all-(111) fcc Rh/rock-salt TiN/fcc Rh junction with 7 atomic planes of Ti-terminated TiN, layers named in order from the bottom, domain matching 9:7:9 in surface cells, strain within 1.2%, close-packed rows offset in azimuth by 19° then 19° relative to the preceding layer, one lead twinned relative to the other / r²SCAN (remark: an idealized interface) / net Bader charge per unit area of the lower Rh -7.8 e/nm² / net charge per unit area of the TiN from Bader analysis 15.6 e/nm² / net Bader charge of the upper Rh normalised to interface area -7.8 e/nm²